Simulation summary

HSE06 predicts that LiCu₃Ti₂O₆ [C2/m] has an E_form of -2.09 eV per atom.

r2SCAN predicts that Hf4MoTe4 [I4/m] has an atomic volume of 23.6 Å³ per atom.

r2SCAN gives ScMnP [Cmcm] an atomic volume of 16.4 Å³ per atom.

r2SCAN+rVV10 predicts that CsCuS [Pnma] has an atomic volume of 26.9 Å³ per atom.

r2SCAN predicts that K₂Au₃Te₃ [R32] has a net magnetic moment μ of 0.00 μB per atom.

r2SCAN gives double perovskite Ba2ScTaO6 [Fm-3m] a G of 103 GPa and an E of 255 GPa.

r2SCAN gives LiCa₃YMg₃S₈ [R3̄m] a theoretical band-gap energy of 2.85 eV.

r2SCAN gives Ti₃W₄C₇ [R3̄m] a net magnetic moment μ of 0.00 μB per atom.